First-principles data

formula  system  functional  remark  adsorption energy for molecular (undissociated) adsorption, negative if favorable [eV]
amorphous SiO2 with 4.1 OH per nm²  (cyclopentadienyl)tris(dimethylamido)hafnium adsorbed on a full inhibitor layer of HCOOH (bound by HCOOH + OH* → CHO2* + H2O; 4.1 per nm²), less one molecule per cell,, 1.45 nm² cell  HSE06-D3(BJ)//r2SCAN+rVV10  not checked against measurements; one patch of a glass that a learned potential made; the slab has a lower form  -1.04
bare W(110)  WOCl4 adsorbed on a full inhibitor layer of butanethiol (bound by BuSH → C4H9* + S* + ½ H2; 2.7 per nm²), 1.48 nm² cell  r2SCAN+rVV10  not checked against measurements; the adsorbed precursor is ionized, so this holds only at about one per cell  -1.62
clean TiN(100)  tricarbonyl(trimethylenemethane)ruthenium adsorbed on a full inhibitor layer of butanal (bound by butanal → C4H7O* + ½ H2; 5.6 per nm²), 1.78 nm² cell  optB88-vdW//r2SCAN+rVV10  not checked against measurements; its electronic state is in doubt  -0.65
non-crystalline HfO2 with 6.7 surface OH groups per square nanometer  HfI4 adsorbed on a full inhibitor layer of (dimethylamino)trimethylsilane (bound by SiMe3(NMe2) + H* → SiC3H9* + C2H7N; 2.5 per nm²), 1.19 nm² cell  ωB97M-V//r2SCAN+rVV10  not checked against measurements; one patch of a glass that a learned potential made  -1.46
amorphous Al2O3 with 7.2 OH per nm²  MoO2Cl2 adsorbed on a full inhibitor layer of 2,2,6,6-tetramethyl-3,5-heptanedione (enol) (bound by Hthd + OH* → C11H19O2* + H2O; 1.8 per nm²), less one molecule per cell,, 1.11 nm² cell  r2SCAN+rVV10  not checked against measurements; one patch of a glass that a learned potential made; the slab has a lower form  -1.66
a-Si3N4 with an areal density of 4.3 per nm² for NH2 and 4.3 per nm² for NH  MoO2Cl2 adsorbed on a full inhibitor layer of pinacolborane (bound by HBpin + H* → BC6H12O2* + H2; 1.7 per nm²), less one molecule per cell,, 1.16 nm² cell  optB88-vdW//r2SCAN+rVV10  not checked against measurements; one patch of a glass that a learned potential made; the slab has a lower form  -1.51
clean Cu(111) surface  benzoic acid adsorbed, 0.88 nm² cell  r2SCAN+rVV10  -  -1.00
clean Mo(110) surface  MoCl5 adsorbed on a full inhibitor layer of benzenethiol (bound by PhSH → C6H5* + S* + ½ H2; 2.0 per nm²), less one molecule per cell,, 1.54 nm² cell  optB88-vdW//r2SCAN+rVV10  not checked against measurements  -6.17
clean Ru(0001) surface  H2O adsorbed on a full inhibitor layer of ethanethiol (bound by EtSH → C2H5S* + ½ H2; 6.3 per nm²), 1.57 nm² cell  r2SCAN+rVV10  this method missed its lab check on layers' densities and losses  -0.22
bare C54-phase TiSi2(001)  bis(acetylacetonato)dicarbonylruthenium adsorbed, 1.57 nm² cell  r2SCAN+rVV10  not checked against measurements; a lower, reacted state exists; includes a rearrangement of the surface; the adsorbed molecule has a nearly broken bond; the slab has a lower form  -4.53